First-principles data

Within r²SCAN on HSE06 geometries, a nearest-neighbor S<sub>O</sub>–Sn<sub>Hf</sub> pair in monoclinic HfO<sub>2</sub> [P2<sub>1</sub>/c, #14] (charge -1, spin 1/2, on the O site with 3 Hf at a mean 2.08 Å, about C1 symmetry, nucleus: O with 3 Hf at 2.07 to 2.12 Å, 5.01 Å from the atom with the most spin) (remark: this charge is never the stable one; the sign means little, as η is near 1) is found to have a ¹⁷O C<sub>Q</sub> of 1.17 MHz. C on O's site next to F on O's site in monoclinic ZrO2 [P21/c] (charge 0, spin 1/2, on the O site with 4 Zr at a mean 2.21 Å and the O site with 3 Zr at a mean 2.09 Å, about C1 symmetry, nucleus: O with 4 Zr at 2.14 to 2.30 Å, 2.75 Å from the atom with the most spin) was studied in r²SCAN on HSE06 geometries (remark: this charge is never the stable one; the sign means little, as η is near 1), where its ¹⁷O C<sub>Q</sub> equals -0.63 MHz.